The (010) facet of Ba2Si (dibarium silicide) in Pnma, no. 62 (7.9 Å film) was studied in r2SCAN, where its electron affinity equals 2.0 eV. Within SCAN+rVV10, a Cr dopant on a Pd site (Cr(Pd)) in Cu3Au-type PdCu3 (1 in 8) is found to have a density of states N(E) averaged over approximately EF ± 0.4 eV of 0.371 states/eV per atom, a spin polarisation of the electronic states near the Fermi level of 5.68 %, a net spin magnetic moment per cell of 4.634 μB and a largest atomic spin magnetic moment of 3.723 μB. Within PBEsol, CsLi5Bi2 in P3m1 is found to have a C44 of 0.99 GPa, an ω_max(Γ) of the simulation cell of 428.8 cm-1 and a Voigt-Reuss-Hill Poisson ratio ν_VRH of 0.326. Within HSE06, a Hg dopant on an Al site (Hg(Al)) (site 2 of 2) in Al2 Ga1 N5 Sc2 in R3m, no. 160 (1 in 8) is found to have a calculated widest band gap in the vicinity of the Fermi level of 1.439 eV, a calculated HOMO-LUMO energy gap ΔEHL of 0.000 eV, a net spin magnetic moment per cell of 1 μB and a largest atomic spin magnetic moment of 0.119 μB. A vanadium dopant on a Pt site in In2 Pt1 in Fm-3m, no. 225 (1 in 8) was studied in LDA (remark: doubtful: it includes the strain energy of another functional's geometry), where its energy of substitution equals 3.4 eV. Within HSEsol, the (010) surface of Sr2CdTeO6 in C2/m (5.7 Å film) is found to have an electron affinity of 4.1 eV. the Pt1 Sb1 Se1 (010) surface in Pmn2_1, no. 31 (20.7 Å film) was studied in HSE06, where its work function equals 4.4 eV. Within LAK, a neutral Li interstitial in In2Ga5Sb7 in P1 (28-atom cell, from the pure elements) (remark: doubtful: it includes the strain energy of another functional's geometry) is found to have a defect formation energy of 0.5 eV. A Ga dopant on a Sn site (Ga(Sn)) in chalcopyrite cadmium tin phosphide (1 in 10) was studied in r2SCAN, where its calculated widest band gap in the vicinity of the Fermi level equals 0.861 eV and its calculated HOMO-LUMO energy gap ΔEHL equals 0.000 eV. In experiments on undoped CdSnP2 (chalcopyrite, I-42d), the band gap is 1.17 eV. A neutral Ag vacancy (site 2 of 3) in Sc6IrAg5 in Immm (24-atom cell) was studied in r2SCAN, where its density of states N(E) averaged over approximately EF ± 0.4 eV equals 0.770 states/eV per atom. A neutral Sb-site vacancy (V(Sb)) (next to 2 Al and 2 In) in Al3 As1 In1 Sb3 in Pm, no. 6 (32-atom cell, from the pure elements) was studied in r2SCAN (remark: doubtful), where its defect formation energy equals 2.5 eV. Within HSE06, the (100) surface of CaIrSn3 in I4mm (7.1 Å film) (remark: doubtful: it includes the strain energy of another functional's geometry) is found to have an E_surf of 0.8 J/m^2. beta-NiB4O7 was studied in r²SCAN+rVV10, where its largest atomic spin magnetic moment equals 1.705 μB. The (100) surface of Zn2GaNO2 in Cmc21 (9.6 Å film) was studied in PBEsol, where its ionization energy equals 5.7 eV. The (11-20) surface of RbCrSe2 in R3m (7.6 Å film) was studied in SCAN+rVV10, where its calculated bandgap equals 0.7 eV. Within PBEsol, a Mo dopant on a Ti site (Mo(Ti)) in Ti2AlC MAX phase in P6_3/mmc, no. 194 (1 in 16) is found to have an energy of substitution of 0.6 eV.